First-principles data

* 4H-carborundum (P6₃mc), V_C, 4H structure, h site of the C sublattice, defect charge +2, 1 × 10^20 defects per cm³, scattering by free carriers omitted, mean over directions: r2SCAN + T-matrix and Boltzmann transport (remark: this method missed its lab check on dopants that give free carriers; the defect's scattering is probably a little low; a lower structure may have been missed; this charge state may not be the stable one) reduction in lattice thermal conductivity at room temperature 57 %, added lattice thermal resistivity Δ(1/κL) at room temperature 3.1 m K/kW